Calculated properties

formula; space group; system; theory; remark; result; experiment
Hf₂SnPtSe₈; P2/m; -; r²SCAN+D3(BJ); -; "a-axis lattice constant 6.465 angstrom; b lattice parameter 3.755 angstrom; unit-cell edge length c 12.25 angstrom; ρ_calc 7.274 g/cm³; mean nearest-neighbour (NN) spacing 2.623 angstrom; lattice parameter β (conventional cell) 90.77 degrees"; -
Ba₂MnZn₂As₂O₂; I4/mmm; -0.5% biaxial strain in the (001) plane; r2SCAN; -; net magnetic moment μ 0.5 Bohr magnetons per atom; -
Ag₂Al₃; P3̄m1; -; HSE06; -; formation enthalpy 0.1 eV atom⁻¹; -
NiAs-type SnCu; P6₃/mmc; +2% biaxial strain in the (0001) plane; HISS; -; softest optical mode frequency at q = 0 (negative if unstable) 90.05 cm-1; -
K₃TaSeTe₃; R3m; +2.4% uniaxial strain along [1-100], other dimensions held; MACE-MPA-0 (machine-learned potential); without LO-TO splitting; highest Γ-point phonon frequency 270 cm-1; -
C16 Zr₂Ni; -; +2.25% uniaxial strain along [110]; r2SCAN; -; "D(E) averaged from about 0.2 eV below to about 0.2 eV above EF 0.933 states/eV per atom; E_strain 0.674 meV/atom; σ (uniaxial, tension positive) 0.517 GPa"; -
alpha-tellurium dioxide; P4₁2₁2; -3% biaxial strain in the (110) plane; r2SCAN; -; "a-axis lattice constant 4.778 angstrom; unit-cell edge length c 7.472 angstrom; ρ_calc 6.217 g/cm³; mean nearest-neighbour (NN) spacing 1.890 angstrom; shortest O–neighbor distance in the first coordination shell 1.889 angstrom; longest O–X distance (X = first-shell neighbor) 2.129 angstrom"; "unstrained TeO2 (paratellurite, tetragonal, P41212): a = 4.81, c = 7.613 Å; unstrained TeO2 (α (paratellurite), P41212): density 6 g/cm³ (single crystal)"
K₄ZnSb₂; R3̄m; -; r²SCAN+D4; -; static εr 8; -
ZrRhP; F4̄3m; -; PET-OMat-S+D3(BJ) (machine-learned potential); -; "softest optical mode frequency at q = 0 (negative if unstable) 239.8 cm-1; average lattice thermal conductivity at 300 K 21.16 W/(m·K); directionally averaged lattice thermal conductivity at 300 K without isotope scattering 21.64 W/(m·K)"; -
BaMg₂P₂; I4/mmm; -; DD-PBE0; -; calculated VBM–CBM gap 1.3 eV; -
NaRa₂O₆Br; Fm3̄m; -1.5% biaxial strain in the (001) plane, other dimensions held; PET-MAD-S 1.6+D3(BJ) (machine-learned potential); without LO-TO splitting; highest Γ-point phonon frequency 696 cm-1; -
SrAuCuSi₂; I4̄m2; -; PBEsol; -; bulk modulus K 98 GPa; -
GeAsSe; Pnna; +2.25% uniaxial strain along [010], other dimensions held; r²SCAN+D3(BJ); -; "mean nearest-neighbour (NN) spacing 2.399 angstrom; shortest As–neighbor distance in the first coordination shell 2.463 angstrom; longest As–X distance (X = first-shell neighbor) 2.480 angstrom"; -
AgCuIn2Se4; I-4; -; PET-OMAD-S (machine-learned potential); -; V/N 26 Å³/atom; -
WMnMoAl; F4̄3m; -; r2SCAN; without LO-TO splitting; highest Γ-point phonon frequency 319 cm-1; -
HfPtSi; F4̄3m; -; PET-MAD-S 1.6 (machine-learned potential); -; "longitudinal wave speed cL in a polycrystal 4.694 km/s; aggregate shear-wave velocity VS 2.372 km/s; ΘD (elastic) 298.9 K"; -